Computed values

When the etch step (*Si)(*SiH)2Si(OH) + H2O(g) → (*Si)(*SiH)Si(OH)2 + *SiH2 (H2O breaking the Si-Si chain bond) on Si(110), with one H on each top Si atom (1.25 nm² cell) is calculated with HSE06-D3(BJ)//r2SCAN+rVV10 with a ωB97M-V cluster correction (remark: not checked against measurements), the reactant adsorption energy (negative if bound) is -0.33 eV and the ΔE (separated reactants → product) is 0.19 eV.
We ran ωB97M-V//r2SCAN+rVV10 on the etch step (*O)2Si(OH)2 + H2O(g) → (*O)Si(OH)3 + *OH (H2O breaking the Si-O back bond) on amorphous SiO₂ slab with an areal density of 4.1 OH per nm² (at a site where one Si atom starts bonded to O at 1.60, O at 1.63, O at 1.64, O at 1.64 Å, 1.45 nm² cell) (remark: not checked against measurements; one patch of a glass that a learned potential made; one site of one small amorphous model; the surface is metastable, as it has a lower form) and found that its adsorption energy before reaction (negative if bound) is -0.58 eV.